Computed values

We ran RPBE on diffusion of the Si self-interstitial along the (211) twin boundary in C11b MoSi2 (remark: not checked against measurements) and found that its defect segregation energy with respect to bulk MoSi₂ (negative = bound) is -3.28 eV. When the band of the rock of NH2 bonded to Si (3 modes per cell) at the reacting site before the step N-H* + Ru(EtCp)(dmpd) → N-Ru(EtCp)* + Hdmpd (dmpd = 2,4-dimethylpentadienyl) on β-Si₃N₄(0001) surface terminated with 6.0 NH₂ and 6.0 NH per nm² (1.5 nm² cell) is calculated with rev-vdW-DF2 (remark: such values missed their lab check in r2SCAN+rVV10), the ω_harm (intensity-weighted mean) is 863 cm-1. We ran hybrid DFT (HSE06) on the aluminum–boron complex (Al_{B}–B_{N}) in h-BN (at the measured lattice, charge +1, spin 1/2, about Cs symmetry, nucleus: B with 2 B at 1.59 to 1.60 Å, part of the defect and with the most spin) (remark: in a test radical the isotropic part was over 25% off the all-electron value) and found that its smallest-magnitude ¹¹B A-tensor principal component is 165 MHz, its boron-11 HFC principal value (second largest in magnitude) is 167 MHz, its ¹¹B principal hyperfine component A_zz (largest in magnitude) is 252 MHz and its core-polarization contribution to the ¹¹B isotropic hyperfine coupling constant is -32.4 MHz. When an In atom (bonded to 6 O at 2.13 to 2.29 Å) in a-InGaZnO (In:Ga:Zn = 1:1:2) (defect-free, quenched sample 8) is calculated with HSE06 on r²SCAN geometries (remark: such values missed their lab check, which had only other elements; a learned potential made the glass), the ¹¹⁵In quadrupolar coupling constant C_Q is 147 MHz. When a perfect crystal of hcp Ru (pulled normal to (10-15) at 0 K with the lateral lattice held and no shear, in its smallest cell, which allows no slip, tension positive) is calculated with RPBE, the normal stress at 13.5% strain is 35.0 GPa, the normal stress at 15% strain is 33.0 GPa and the normal stress at 18% strain is 30.1 GPa. When an O atom (bonded to 2 In and 2 Zn; to 2 In and 1 Zn without the defect; 2.75 Å from the defect) at an O vacancy holding one H (charge -1; as H on metal; the missing O was bonded to 2 In and 2 Zn; nearest metals Zn at 2.0 Å, In at 2.0 Å, Zn at 2.2 Å, In at 2.4 Å and Zn at 3.1 Å) in a-InGaZnO (In:Ga:Zn = 5:1:6) is calculated with DFT (r2SCAN) (remark: such values missed their lab check; a learned potential made the glass; it may ionize in a larger cell; metals trap two of the electrons, and in HSE06 such forms are almost never as stable as charge +1), the ¹⁷O QCC (C_Q) is 3.41 MHz and the asymmetry parameter of the nuclear quadrupole interaction is 0.39. We ran DFT (r2SCAN) on a Ga atom (bonded to 4 O; to 5 O without the defect; 3.64 Å from the defect) at interstitial H (charge -1; as H on metal; nearest metals Ga at 1.6 Å, Ga at 2.5 Å, Ga at 3.0 Å, Ga at 3.2 Å and Ga at 3.3 Å) in Ga₂O₃ with an amorphous structure (remark: such values missed their lab check; a learned potential made the glass; usually not the lowest form at this charge; includes a lasting rearrangement of the glass; the sign means little, as η is near 1) and found that its ⁷¹Ga C_Q is 9.0 MHz and its asymmetry parameter of the nuclear quadrupole interaction is 0.99. We ran r²SCAN+rVV10 on an individual H atom on a defect-free, free-standing trigonal prismatic (1H) WS₂ monolayer (at the transition state for passing through) (remark: bonds of the sheet break open) and found that its distance from the centre plane of the sheet is 0.85 angstrom, its AIM atomic charge q(H) is -0.22 e, its local moment of H in the PAW sphere is 0.02 μB, its minimum H(guest)–S(sheet) distance is 1.74 angstrom, its minimum H(guest)–W(sheet) distance is 1.80 angstrom and its maximum atomic displacement in the sheet is 0.44 angstrom. We ran DFT (r2SCAN) on a Ga atom (bonded to 4 O; 3.53 Å from the defect) at an O vacancy (charge +2; the missing O was bonded to 4 In; nearest metals In at 2.2 Å, In at 2.5 Å, In at 2.6 Å, In at 2.7 Å and In at 3.1 Å) in a-InGaZnO (In:Ga:Zn = 3:1:1) (remark: such values missed their lab check; a learned potential made the glass; the sign means little, as η is near 1) and found that its ⁷¹Ga C_Q is -15.0 MHz and its asymmetry parameter of the nuclear quadrupole interaction is 0.98. When the second intermediate in the aqueous cleavage of the Sn-O bond of SnF3-OSi(OH)3 (a cluster model of a silicate of Sn) by HF2⁻ (3 further explicit waters, etchant at 1 mol/L, a path on which the metal first binds the new group; at this point: with the bond whole and a new group other than water on the metal) is calculated with B3LYP-D4/C-PCM, the tin–oxygen separation along the bond to the leaving group is 2.035 angstrom. We ran r²SCAN+rVV10 on one triplet O2 molecule in amorphous-phase CaMgSi₂O₆ (at one cell's lowest site, centred 2.45 Å from the nearest atom of the undisturbed glass, closest contact O to O 2.63 Å, at rest) (remark: a learned potential made the glass; the search can miss sites where the gas takes an electron or reacts) and found that its net charge of the molecule from Bader analysis is -0.09 e, its proportion of the isolated molecule's spin that remains localised on it is 0.96, its intramolecular bond distance is 1.228 angstrom, its displacement of the most displaced atom of the amorphous host is 0.28 angstrom and its strain energy of the glass network is 0.13 eV. We ran harmonic transition-state theory on RPBE//rev-vdW-DF2 on the reaction Mo((CH3)3CN)2(N(CH3)2)2* → Mo((CH3)3CN)(N(CH3)2)2* + (CH3)3CN* on Mo(321) precovered with 5.4 CO per nm² (1.67 nm² cell) (remark: the barrier may be far too high, as the path may not begin at the reactant's lowest pose; the layer rearranges into a higher form than its reference, and a lower one may exist; may be too fast, as any rise to the separated fragments isn't counted) and found that its log10 of the reactive uptake coefficient at 300 °C, excluding site blocking by the layer is -34.8. We ran LAK with a full core hole on r²SCAN geometries on an O atom (neighbours Ga at 1.93 Å (which has 4 O), Zn at 1.95 Å (4 O), Zn at 2.00 Å (4 O), Zn at 2.11 Å (5 O); 1.43 Å from the defect) at an O vacancy (charge +2; the missing O was bonded to 1 Ga and 3 Zn; nearest metals Ga at 1.8 Å, Zn at 2.2 Å, Zn at 2.3 Å, Zn at 2.3 Å and Zn at 3.1 Å) in amorphous gallium zinc oxide with an atomic Ga:Zn ratio of 1:2 (1 eV broadening, energy scale calibrated to ZnO's measured peak) (remark: not checked against measurements; a learned potential made the glass) and found that its O K-edge XAS peak cross-section (1st of 4 peaks) is 1.04 Mb, its X-ray absorption cross-section σ at the 2nd of 4 O K-edge peaks is 1.03 Mb, its σ_peak (O K-edge XAS, peak 3 of 4) is 0.87 Mb and its photoabsorption cross-section σ at O K-edge peak 4 of 4 is 0.45 Mb. When the aluminum–zinc complex (Al_{Si}–Zn_{Si}) in Si (net spin 1 μB at charge 0 and 0 μB at charge -1) is calculated with DD-r²SCAN (remark: depends on the cell's size), the generalized coordinate change ΔQ, charge states 0/-1 is 0.71 amu^½ Å and the maximum atomic displacement between charge states 0 and -1 is 0.04 angstrom. We ran hybrid DFT (HSE06) on a Ga atom (bonded to 3 N at 1.88 Å; 2.0 Å from the defect's centre; 6.0 Å into the GaN from the interface at the N face (000-1) of GaN) at interstitial H (charge +1; 5.0 Å into the GaN from the interface at the Ga face (0001) of GaN) in a stack of fully strained Al₀.₂₅Ga₀.₇₅N epilayer on GaN(0001) (remark: one small model of the interface; the alloy is an ordered stand-in) and found that its ground-state intrinsic atomic orbital (IAO) charge on the gallium atom is 0.86 e. We ran LAK on r²SCAN geometries on tungsten-doped Zn₂SnO₄ (P₄₁₂₂) with W substituting on 3.12% of Zn sites (7.7×10²⁰ cm⁻³) (periodic array of neutral dopants, site beside 6 O, at the undoped r2SCAN lattice, site symmetry 2, no spin-orbit coupling) (remark: not checked against measurements) and found that its calculated mean in-gap impurity-band position ⟨E_IB⟩ − E_VBM (majority spin) is 2.25 eV, its calculated E_bottom(in-gap impurity band, majority spin) − E_V is 2.17 eV, its calculated upper limit of the majority-spin band of impurity gap states above the valence-band maximum (VBM) is 2.26 eV, its fractional occupancy f of the majority-spin impurity band within the gap is 100 %, its weight of the majority-spin in-gap impurity states on the W site is 76 % and its degree of localisation of the majority-spin in-gap impurity band on the atoms neighbouring W is 10 %. We ran rev-vdW-DF2 on the H adatom on Al/Rh-terminated RhAl(110) at an initial I coverage of 4.9 nm⁻² (1.01 nm² cell) (remark: this method missed its lab check on clean surfaces) and found that its formation energy with H₂(g) as the reference state is -0.32 eV and its adsorption energy penalty vs. the clean surface (positive = weaker binding) is 0.17 eV. We ran r²SCAN+rVV10 on WF₆ adsorbate on Ge(111) with a complete Ge–H termination layer (coverage 0.80 per nm², intact) (remark: the gap nearly closes, so it's sensitive to the cell and method) and found that its distortion energy of the surface on adsorption is 0.01 eV, its ΔE_def of the adsorbate is 0.01 eV, its interaction energy of the deformed adsorbate and surface is -0.27 eV and its nonlocal dispersion contribution to the adsorption energy is -0.18 eV. We ran DFT (r2SCAN) on interstitial H near the Ge(111)/GeO₂ interface (2.2 Å into the amorphous GeO2 from interface 1, bonded to 1 O at charge +1, bonded to 1 O at charge -1) (remark: one site in one model; includes a wider rearrangement of the stack; the H stays a proton, with its electrons on the stack's own atoms; the same calculation in HSE06 missed its lab check) and found that its U_eff = E(q+1) + E(q−1) − 2E(q) at q = 0 is -0.32 eV. We ran r²SCAN+rVV10 on rev-vdW-DF2 geometries on an ordered monolayer of the phosphonic acid C8H19O3P (R-PO(OH)2 → RPO3H* + ½ H2, R = octyl) on bare Pt(111) (5 molecules per nm², 1 per cell) (remark: not checked against measurements; includes a rearrangement of the surface) and found that its ΔE_rxn per molecule (vs uncoated surface + gas, negative if favourable) is -1.66 eV. We ran ωB97M-V/SMD//B3LYP-D4 on the second transition state in the aqueous cleavage of the Si-H bond of SiH(NH2)2-H (a cluster model of hydrogen-rich nitride or polysilazane) by HF2⁻ (3 further explicit waters, etchant at 1 mol/L, associative path; at this point: Si-O forms and 2 H transfers) and found that its Wiberg bond order (WBO) of the silicon–hydrogen bond to the leaving group is 0.78, its central Si atomic charge (IAO) is 1.32 e, its net atomic charge of the leaving H from IAO population analysis is -0.28 e and its Wiberg index for the partially formed Si-O bond is 0.30. We ran DFT (PBEsol) on cleavage through a sheet of Ir on Co sites in the (0001) plane of Co in P63/mmc (4.78 Ir per nm² or 1 per 4 primitive cells of the plane, neutral cell, cut between atomic planes 1.98 Å apart, with Ir in the crystal before cleaving) and found that its partial charge on iridium from Bader analysis is -0.64 e, its minimum Ir-Co distance is 2.457 angstrom, its μ(Ir) is 0.42 μB and its expansion perpendicular to the sheet is 0.11 angstrom. When (V_O + S) near the interface of amorphous SiO₂ with overlying orthorhombic Hf₀.₅Zr₀.₅O₂(100) (0.7 Å into the orthorhombic Hf0.5Zr0.5O2 from interface 1) is calculated with DFT (r2SCAN) (remark: one site in one model; a lower state of another sort isn't counted; not checked against measurements), the sulfur binding energy (positive when bound, relative to the free atom) for a charge-conserving reaction at q = +2 is 0.90 eV and the binding energy (positive if bound) relative to a free S atom (Fermi level at mid-gap of orthorhombic Hf0.5Zr0.5O2) is 1.99 eV. When an H atom (neighbours Ga at 1.56 Å (which has 3 O), Ga at 1.99 Å (3 O); nearest O at 2.52 and 2.61 Å) at an O vacancy holding one H (charge -1; as H on metal; the missing O was bonded to 2 Ga and 1 Zn; nearest metals Ga at 1.7 Å, Ga at 2.0 Å, Zn at 2.2 Å, Ga at 3.6 Å and Ga at 3.6 Å) in amorphous gallium zinc oxide with an atomic Ga:Zn ratio of 1:1 is calculated with LAK on r²SCAN geometries (remark: such values missed their lab check, which had only other elements; a learned potential made the glass; metals trap two of the electrons), the C_Q (e²qQ/h) of ²H is 0.081 MHz and the asymmetry parameter of the nuclear quadrupole interaction is 0.19.